First-principles data

* CH2CCCHCHCHCO(ads) → CH2CCCHCHCHC(ads) + O(ads) on the Rh(211) surface: harmonic transition-state theory on r²SCAN+rVV10//rev-vdW-DF2 (remark: the same calculation in rev-vdW-DF2 missed its lab check on barriers; the slab's lower magnetic state isn't used) log10 of the rate constant of the forward reaction in s⁻¹ at 200 °C 4.0, log10 of the rate constant of the forward reaction in s⁻¹ at 300 °C 5.5, log10 of the rate constant of the forward reaction in s⁻¹ at 400 °C 6.6, base-10 logarithm of the per-site reverse rate constant in s⁻¹ at 300 °C and unit coverages 0.9
* CH3NC(ads) → CH2NC(ads) + H(ads) on the Mo(110) surface: harmonic transition-state theory on rev-vdW-DF2 (remark: this method missed its lab check on barriers) log10 of the rate constant of the forward reaction in s⁻¹ at 200 °C 4.0, log10 of the rate constant of the forward reaction in s⁻¹ at 300 °C 5.5, log10 of the rate constant of the forward reaction in s⁻¹ at 400 °C 6.6, base-10 logarithm of the per-site reverse rate constant in s⁻¹ at 300 °C and unit coverages 5.0
* surface reaction CH3C(CH)CHC(CH3)CH2O(ads) + O(ads) → CH3C(C)CHC(CH3)CH2O(ads) + OH(ads) on Ru(0001): harmonic transition-state theory on rev-vdW-DF2 (remark: this method missed its lab check on barriers) log10(kf/s⁻¹) at 200 °C, per site at unit coverages -0.8, log10(kf/s⁻¹) at 300 °C, per site at unit coverages 1.7, log10(kf/s⁻¹) at 400 °C, per site at unit coverages 3.5, base-10 logarithm of the per-site reverse rate constant in s⁻¹ at 300 °C and unit coverages 4.2
* dissociation of adsorbed SiF3N(CH3)2 into SiF2N(CH3)2* and F* on Si-terminated CoSi2(111): harmonic transition-state theory on rev-vdW-DF2 (remark: this method missed its lab check on barriers; the saddle is mainly another motion than the bond's breaking) log10 of the rate constant of the forward reaction in s⁻¹ at 200 °C 6.0, log10 of the rate constant of the forward reaction in s⁻¹ at 300 °C 6.9, log10 of the rate constant of the forward reaction in s⁻¹ at 400 °C 7.5, base-10 logarithm of the per-site reverse rate constant in s⁻¹ at 300 °C and unit coverages 1.8, log10 of the reaction probability per gas-surface collision at 300 °C -6.3
* CH3CH(CH3)NCH2(ads) → CH3CH(CH3)NCH(ads) + H(ads) on NiAl(110) with mixed Al/Ni termination: harmonic transition-state theory on RPBE//rev-vdW-DF2 log10 of the rate constant of the forward reaction in s⁻¹ at 200 °C 8.8, log10 of the rate constant of the forward reaction in s⁻¹ at 300 °C 9.6, log10 of the rate constant of the forward reaction in s⁻¹ at 400 °C 10.1, base-10 logarithm of the per-site reverse rate constant in s⁻¹ at 300 °C and unit coverages 7.5, log10 of the reaction probability per gas-surface collision at 300 °C -9.1
* H2_ad → 2 H_ad on Ir(211): harmonic transition-state theory on optB88-vdW//rev-vdW-DF2 (remark: the same calculation in rev-vdW-DF2 missed its lab check on barriers; it probably has a faster way to split; the saddle is mainly another motion than the bond's breaking) log10 of the rate constant of the forward reaction in s⁻¹ at 200 °C 10.1, log10 of the rate constant of the forward reaction in s⁻¹ at 300 °C 10.3, log10 of the rate constant of the forward reaction in s⁻¹ at 400 °C 10.5, base-10 logarithm of the per-site reverse rate constant in s⁻¹ at 300 °C and unit coverages 1.5, log10 of the reaction probability per gas-surface collision at 300 °C -1.1
* Mo(NH)(PF3)_ads → Mo(NH)_ads + PF3_ads on Mo2N(001) (β phase, Mo/N surface termination): harmonic transition-state theory on RPBE//rev-vdW-DF2 (remark: an earlier saddle may be higher; no saddle was found on the path; further bonds break past the saddle) log10 of the rate constant of the forward reaction in s⁻¹ at 200 °C 7.4, log10 of the rate constant of the forward reaction in s⁻¹ at 300 °C 8.5, log10 of the rate constant of the forward reaction in s⁻¹ at 400 °C 9.3
* the reaction SiH3F* → SiH2F* + H* on Si-terminated MnP-type RhSi(011) (axes b < a < c): harmonic transition-state theory on r²SCAN+rVV10//rev-vdW-DF2 (remark: the same calculation in rev-vdW-DF2 missed its lab check on barriers; no saddle was found on the path) log10 of the rate constant of the forward reaction in s⁻¹ at 200 °C 9.5, log10 of the rate constant of the forward reaction in s⁻¹ at 300 °C 10.5, log10 of the rate constant of the forward reaction in s⁻¹ at 400 °C 11.2, base-10 logarithm of the per-site reverse rate constant in s⁻¹ at 300 °C and unit coverages 2.9, log10 of the reaction probability per gas-surface collision at 300 °C 0.0
* NH3* + Cl* reaction yielding NH2* + HCl* on the Si-terminated (021) face of TiSi2 in the C49 structure (axis convention a < c < b): harmonic transition-state theory on RPBE//rev-vdW-DF2 log10(kf/s⁻¹) at 200 °C, per site at unit coverages 5.3, log10(kf/s⁻¹) at 300 °C, per site at unit coverages 6.7, log10(kf/s⁻¹) at 400 °C, per site at unit coverages 7.7, base-10 logarithm of the per-site reverse rate constant in s⁻¹ at 300 °C and unit coverages 8.2
* the reaction AlH(CH3)2F* → AlH(CH3)F* + CH3* on Al-terminated γ-TiAl(110): harmonic transition-state theory on optB88-vdW//rev-vdW-DF2 (remark: the same calculation in rev-vdW-DF2 missed its lab check on barriers; further bonds break past the saddle) log10 of the rate constant of the forward reaction in s⁻¹ at 200 °C 7.6, log10 of the rate constant of the forward reaction in s⁻¹ at 300 °C 8.2, log10 of the rate constant of the forward reaction in s⁻¹ at 400 °C 8.6, base-10 logarithm of the per-site reverse rate constant in s⁻¹ at 300 °C and unit coverages 8.7
* the reaction AlCl3F* → AlCl2F* + Cl* on Al-terminated Al3Ti(110): harmonic transition-state theory on r²SCAN+rVV10//rev-vdW-DF2 (remark: the same calculation in rev-vdW-DF2 missed its lab check on barriers) log10 of the rate constant of the forward reaction in s⁻¹ at 200 °C 12.3, log10 of the rate constant of the forward reaction in s⁻¹ at 300 °C 12.3, log10 of the rate constant of the forward reaction in s⁻¹ at 400 °C 12.3, base-10 logarithm of the per-site reverse rate constant in s⁻¹ at 300 °C and unit coverages 9.3
* the reaction CH3CHCCCH2* → CH3CCCCH2* + H* on Ru/Si-terminated CsCl-type RuSi(110): harmonic transition-state theory on r²SCAN+rVV10//rev-vdW-DF2 (remark: the same calculation in rev-vdW-DF2 missed its lab check on barriers) log10 of the rate constant of the forward reaction in s⁻¹ at 200 °C 1.3, log10 of the rate constant of the forward reaction in s⁻¹ at 300 °C 3.4, log10 of the rate constant of the forward reaction in s⁻¹ at 400 °C 4.9, base-10 logarithm of the per-site reverse rate constant in s⁻¹ at 300 °C and unit coverages 10.3, log10 of the reaction probability per gas-surface collision at 300 °C 0.0
* dissociation of adsorbed CH2NH2 into CHNH2* and H* on Al-terminated RuAl(100): harmonic transition-state theory on RPBE//rev-vdW-DF2 log10 of the rate constant of the forward reaction in s⁻¹ at 200 °C -2.1, log10 of the rate constant of the forward reaction in s⁻¹ at 300 °C 0.7, log10 of the rate constant of the forward reaction in s⁻¹ at 400 °C 2.6, base-10 logarithm of the per-site reverse rate constant in s⁻¹ at 300 °C and unit coverages 10.8